Simulation summary

revTPSS run on Pt5PdZn4 in P4/mmm, No. 123 (remark: doubtful: it includes the strain energy of another functional's geometry) finished: formation energy = -0.48 eV per atom
PBEsol run on Cs3Rb2CuBiSb in R3m, No. 160 finished: formation energy = -0.34 eV per atom
PET-OMat-S (machine-learned potential) run on LaAuInGa2 in Imm2, No. 44 finished: formation energy = -0.60 eV per atom
r²SCAN run on SrYZn2Ga2 in P-3m1 finished: formation energy = -0.57 eV per atom
RPA@r2SCAN run on ordered In0.5Al0.5S in I-42d, No. 122 finished: formation energy = -1.02 eV per atom
r²SCAN run on IrRhPt4Al8 in P2/m, No. 10 finished: formation energy = -1.10 eV per atom
r²SCAN run on ordered K0.5Li0.5Sn2Br5 in I422, No. 97 finished: formation energy = -1.16 eV per atom
PBEsol run on CaIn2 in R-3m, No. 166 finished: formation energy = -0.25 eV per atom